At the harmonic transition-state theory on rev-vdW-DF2 level, the reaction Ti(N(CH3)2)2(Cp)* → Ti(N(CH3)2)2* + (Cp)* on Al-terminated γ-TiAl(110) (remark: this method missed its lab check on barriers; the saddle has no imaginary mode on a rigid slab; DFT didn't follow the whole path) shows a log10 of the forward rate constant in s⁻¹ (200 °C) of 0.5, a log10 of the forward rate constant in s⁻¹ (300 °C) of 3.0, a log10 of the forward rate constant in s⁻¹ (400 °C) of 4.8 and a log10 of the backward rate constant in s⁻¹ (300 °C, per site at unit coverages) of 5.2.
At the harmonic transition-state theory on optB88-vdW//rev-vdW-DF2 level, the reaction Nb(N(CH3)2)5* + H* → Nb(N(CH3)2)4* + HN(CH3)2* on Si-terminated NbSi2(10-12) (remark: the same calculation in rev-vdW-DF2 missed its lab check on barriers; the saddle is only one stage's, and another may be higher; DFT didn't follow the whole path) shows a log10 of the forward rate constant in s⁻¹ (200 °C, per site at unit coverages) of 6.9, a log10 of the forward rate constant in s⁻¹ (300 °C, per site at unit coverages) of 7.8, a log10 of the forward rate constant in s⁻¹ (400 °C, per site at unit coverages) of 8.5 and a log10 of the backward rate constant in s⁻¹ (300 °C, per site at unit coverages) of -1.4.
According to harmonic transition-state theory on optB88-vdW//rev-vdW-DF2, the Langmuir–Hinshelwood reaction SiH4* + Cl* → SiH3* + HCl* on the Si termination of PtSi(011) (axis convention b < a < c) (remark: the same calculation in rev-vdW-DF2 missed its lab check on barriers; a lower path, on which other bonds change too, may exist) has a log10 of the forward rate constant in s⁻¹ (200 °C, per site at unit coverages) of -3.8, a log10 of the forward rate constant in s⁻¹ (300 °C, per site at unit coverages) of -1.1, a log10 of the forward rate constant in s⁻¹ (400 °C, per site at unit coverages) of 0.8 and a log10 of the backward rate constant in s⁻¹ (300 °C, per site at unit coverages) of 4.7.
At the harmonic transition-state theory on RPBE//rev-vdW-DF2 level, (CH3)3CNH* → (CH3)3CN* + H* on Mo(110) shows a log10 of the forward rate constant in s⁻¹ (200 °C) of 11.2, a log10 of the forward rate constant in s⁻¹ (300 °C) of 11.6, a log10 of the forward rate constant in s⁻¹ (400 °C) of 11.9 and a log10 of the backward rate constant in s⁻¹ (300 °C, per site at unit coverages) of 1.1.
According to harmonic transition-state theory on rev-vdW-DF2, the reaction CH3CH* → CH2CH* + H* on Al-terminated θ-CuAl2(001) (remark: this method missed its lab check on barriers) has a log10 of the forward rate constant in s⁻¹ (200 °C) of -1.1, a log10 of the forward rate constant in s⁻¹ (300 °C) of 1.3, a log10 of the forward rate constant in s⁻¹ (400 °C) of 2.9 and a log10 of the backward rate constant in s⁻¹ (300 °C, per site at unit coverages) of 2.5.
According to harmonic transition-state theory on optB88-vdW//rev-vdW-DF2, CF2O* → CF2* + O* on Cu(111) (remark: the same calculation in rev-vdW-DF2 missed its lab check on barriers) has a log10 of the forward rate constant in s⁻¹ (200 °C) of -4.4, a log10 of the forward rate constant in s⁻¹ (300 °C) of -1.8, a log10 of the forward rate constant in s⁻¹ (400 °C) of 0.1, a log10 of the backward rate constant in s⁻¹ (300 °C, per site at unit coverages) of 10.7 and a log10 of the reaction probability per collision from the gas (300 °C) of -14.9.
At the harmonic transition-state theory on rev-vdW-DF2 level, NO_ads → N_ads + O_ads on the (10-11) surface of ruthenium (remark: this method missed its lab check on barriers) shows a log10 of the forward rate constant in s⁻¹ (200 °C) of 11.8, a log10 of the forward rate constant in s⁻¹ (300 °C) of 12.0, a log10 of the forward rate constant in s⁻¹ (400 °C) of 12.2 and a log10 of the backward rate constant in s⁻¹ (300 °C, per site at unit coverages) of -7.8.
At the harmonic transition-state theory on optB88-vdW//rev-vdW-DF2 level, Al(CH3CH(CH2)CH3)3Br* → Al(CH3CH(CH2)CH3)2Br* + CH3CH(CH2)CH3* on the Al-terminated Al3Ta(110) surface (remark: the same calculation in rev-vdW-DF2 missed its lab check on barriers; only an estimate, as no saddle converged) shows a log10 of the forward rate constant in s⁻¹ (200 °C) of 7.6, a log10 of the forward rate constant in s⁻¹ (300 °C) of 8.5, a log10 of the forward rate constant in s⁻¹ (400 °C) of 9.1 and a log10 of the backward rate constant in s⁻¹ (300 °C, per site at unit coverages) of 5.4.